PBEsol on HSE06 geometries gives Cu on La's site in hexagonal La2O3 (space group P-3m1) (charge -1, spin 1/2, about Cs symmetry, nucleus: La with 7 O at 2.36 to 2.82 Å, 4.03 Å from the atom with the most spin, mean of 2 alike) (remark: hardly checked against measurements for such a metal; the isotropic part lacks core polarization) an isotropic part of the ¹³⁹La hyperfine tensor of 11.8 MHz and an anisotropic HF constant b of ¹³⁹La (defined by A∥ = a + 2b) of 3.23 MHz.